First-principles data

Calculations on intermetallic Cu2TaAl [No. 156] with r²SCAN yield a formation enthalpy of -0.13 eV atom⁻¹.

Calculations on intermetallic Ti7Mn8Ga [No. 221] with r²SCAN yield a formation enthalpy of -0.15 eV atom⁻¹.